{"formula": "Mg2 S5 Zn3", "sg": "R3m", "xc": "PET-MAD-S 1.6 (machine-learned potential)", "directionally averaged lattice thermal conductivity κ_L at 300 K [W/m-K]": 16.56, "lattice thermal conductivity κ_⊥ (normal to c) at 300 K [W/m-K]": 19.56, "lattice thermal conductivity κ_L along c at 300 K [W/m-K]": 10.57, "mean κ_lat of the monoisotopic crystal at T = 300 K [W/m-K]": 17.35}